Simulation summary

With HSE06, we obtain for the complex formed by iron at the gallium position and a gallium vacancy in alpha-GaN (charge -3, spin 5/2, about C1 symmetry, nucleus: Ga with 4 N at 1.93 to 1.96 Å, 3.18 Å from the atom with the most spin) (remark: the isotropic part lacks core polarization) a principal value of A(⁶⁹Ga) closest to zero of 4.51 MHz, an intermediate-magnitude principal value of the ⁶⁹Ga hyperfine tensor of 5.28 MHz and a ⁶⁹Ga A-tensor eigenvalue of largest magnitude of 7.44 MHz.

Calculations on a vacancy of Ga next to interstitial H in InGaZnO4 (P2/m) (Ga and Zn ordered in rows, charge -1, spin 1/2, about C1 symmetry, nucleus: Ga with 5 O at 1.89 to 2.15 Å, 3.86 Å from the atom with the most spin) with HSE06 (remark: this charge is never the stable one; the isotropic part lacks core polarization) yield a principal value of A(⁶⁹Ga) closest to zero of -9.80 MHz, an intermediate-magnitude principal value of the ⁶⁹Ga hyperfine tensor of -14.1 MHz and a ⁶⁹Ga A-tensor eigenvalue of largest magnitude of -14.6 MHz.

With HSE06, we obtain for Ga on Al's site in α-Al2O3 (R-3c) (charge +1, spin 1/2, about C1 symmetry, nucleus: Ga with 5 O at 1.83 to 2.04 Å, part of the defect, 2.4 Å from the atom with the most spin) (remark: the isotropic part lacks core polarization) a principal value of A(⁶⁹Ga) closest to zero of -52.4 MHz, an intermediate-magnitude principal value of the ⁶⁹Ga hyperfine tensor of -56.6 MHz and a ⁶⁹Ga A-tensor eigenvalue of largest magnitude of -57.1 MHz.

With HSE06, we obtain for N on O's site next to a vacancy of O in β-Ga2O3 (C2/m) (charge 0, spin 1/2, on the O site with 3 Ga at a mean 1.91 Å and the O site with 4 Ga at a mean 2.01 Å, about Cs symmetry, nucleus: Ga with 3 O at 1.85 to 1.88 Å, with the most spin) (remark: this charge is never the stable one; the isotropic part lacks core polarization) a principal value of A(⁶⁹Ga) closest to zero of 2508 MHz, an intermediate-magnitude principal value of the ⁶⁹Ga hyperfine tensor of 2509 MHz and a ⁶⁹Ga A-tensor eigenvalue of largest magnitude of 2750 MHz.

Calculations on phosphorus at the gallium position in zinc-blende GaAs (charge +1, spin 1/2, about C3v symmetry, nucleus: Ga with 4 As at 2.44 to 2.49 Å, 2.49 Å from the atom with the most spin, mean of 3 alike) with HSE06 (remark: rough, as it's sensitive to the k-mesh; the isotropic part lacks core polarization) yield a principal value of A(⁶⁹Ga) closest to zero of -17.1 MHz, an intermediate-magnitude principal value of the ⁶⁹Ga hyperfine tensor of -18.0 MHz and a ⁶⁹Ga A-tensor eigenvalue of largest magnitude of -18.7 MHz.

Calculations on the complex formed by a gallium vacancy and a phosphorus vacancy in zinc-blende GaP (charge +1, spin 1/2, about Cs symmetry, nucleus: Ga with 4 P at 2.34 to 2.38 Å, 2.35 Å from the atom with the most spin, mean of 2 alike) with HSE06 (remark: the isotropic part lacks core polarization) yield a principal value of A(⁶⁹Ga) closest to zero of -35.6 MHz, an intermediate-magnitude principal value of the ⁶⁹Ga hyperfine tensor of -48.0 MHz and a ⁶⁹Ga A-tensor eigenvalue of largest magnitude of -51.2 MHz.

With HSE06, we obtain for gallium at the silicon position in α-quartz SiO2 (charge +1, spin 1, about C1 symmetry, nucleus: Ga with 4 O at 1.74 to 1.93 Å, part of the defect, 1.89 Å from the atom with the most spin) (remark: HSE06, which gave the structure, may spread the hole too far; the isotropic part lacks core polarization) a principal value of A(⁶⁹Ga) closest to zero of -73.6 MHz, an intermediate-magnitude principal value of the ⁶⁹Ga hyperfine tensor of -76.6 MHz and a ⁶⁹Ga A-tensor eigenvalue of largest magnitude of -78.3 MHz.